Calculated properties

| Compound | Case | Theory | Remark | ⁶⁷Zn NQCC (C_Q) [MHz] |
|---|---|---|---|---|
| amorphous form of InGaZnO4 | Zn atom (bonded to 4 O; 2.98 Å from the defect) at an O vacancy (charge 0; the missing O was bonded to 1 In, 1 Ga and 1 Zn; nearest metals In at 1.6 Å, Ga at 1.7 Å, Zn at 2.2 Å, Zn at 3.0 Å and Ga at 3.6 Å) | LAK on r2SCAN geometries | such values missed their lab check; a learned potential made the glass | 17.2 |